First-principles data

crystal & space group & measured & functional & result \\
\hline
BaH₂IN & Pnma & - & r2SCAN+rVV10 & ΔE_f -1.1 eV/atom \\
lithium nitride (Li₃N) & P6/mmm & band gap 2.2 eV (300 K) & DD-r2SCANH & calculated E_g 2.7 eV \\
BHZr & Cmcm & - & PBE & mass density 5.75 g/cm^3; E_compound − E_competing phases 44 meV atom⁻¹; cohesive energy (E_coh) 5.66 eV/atom; electronic DOS g(E_F) 0.16 per eV per atom \\
BaBr₃Li & P6̄2c & - & r2SCAN & calculated smallest direct gap 5.02 eV \\
BrF₂K & P4/mmm & - & r2SCAN & net magnetization 0.0 μB/atom \\
Cd₂Rb₅Tl₁₁ & Amm2 & - & r2SCAN & volume 37 Å^3/atom \\
F₅Rb₃V & P4/mmm & - & r2SCAN+U & ΔE_f -3.0 eV/atom \\
EuLa₂Rh₂Te₂ & R3̄m & - & PBE & ΔE_f -1.2 eV/atom \\
CSU₃ & P3m1 & - & r2SCAN & mass density 13.62 g/cm^3; cohesive energy (E_coh) 6.00 eV/atom; electronic DOS g(E_F) 1.153 per eV per atom \\
InO₉Ta₃ & C2 & - & HSE06 & ΔE_f -2.7 eV/atom \\
blue gold (AuIn₂) & - & - & r2SCAN & net magnetization 0.0 μB/atom \\
CePtSi₂ & Cmcm & band gap 0 eV (a metal, no gap) & PBE & calculated E_g 0.0 eV \\
Ge₃O₈V & Cmmm & - & r2SCAN & ΔE_f -2.0 eV/atom \\
Br₆LuNaRb₂ & I4/m & - & r2SCAN+rVV10 & volume 33 Å^3/atom \\
Ca3Mn4Sc2O11 & Cm & - & r2SCAN+U & ΔE_f -2.8 eV/atom \\
AlCoZr & Cmcm & - & r2SCAN & modulus of elasticity in shear 69.4 GPa; tensile modulus 175 GPa \\
AsBiS₂Te & P2₁/c & - & r2SCAN+D4 & volume 27 Å^3/atom \\
BiCdO₃ & R3 & - & r2SCAN+D4 & net magnetization 0.0 μB/atom \\
LuRh3B2 & P6/mmm & - & r2SCAN & mass density 10.87 g/cm^3; E_compound − E_competing phases 2 meV atom⁻¹; cohesive energy (E_coh) 6.27 eV/atom; electronic DOS g(E_F) 0.36 per eV per atom \\
Li₃NaO₈S₂ & C2/m & - & HSE06 & ΔE_f -1.9 eV/atom \\
zirconium monoboride (ZrB) & Pnma & ZrB (Fm-3m): density 6.48 g/cm³ (X-ray density) & PBE & mass density 6.25 g/cm^3; E_compound − E_competing phases 69 meV atom⁻¹; cohesive energy (E_coh) 6.92 eV/atom; electronic DOS g(E_F) 0.69 per eV per atom \\
NaS₃Ta & Cmcm & - & rev-vdW-DF2 & ΔE_f -1.1 eV/atom \\
CoMnNa₂O₄ & P2/m & - & r2SCAN & calculated E_g 0.7 eV \\
KNbWO6 & Pmn21 & - & r2SCAN & net magnetization 0.0 μB/atom \\